compound, symmetry, functional, result
rhombohedral La₃Rh₂, "R3̄c, no. 167", r2SCAN, interband ε2 at 3 eV 16; interband ε2 at 5 eV 6.5
orthorhombic La₃Zn₂In, "Cmmm, no. 65", r2SCAN, magnitude of the In quadrupole coupling constant 71.1 MHz; highest NQR transition frequency for In 11.2 MHz